Q: What does HSE06 hybrid DFT give for interstitial Ti in 3R-MoS2 (R3m)?
A: The distance from the Ti atom to its nearest neighbour, S (charge +2) is 2.43 Å, the distance from the Ti atom to its nearest neighbour, S (charge +1) is 2.42 Å and the distance from the Ti atom to its nearest neighbour, S (charge 0) is 2.42 Å.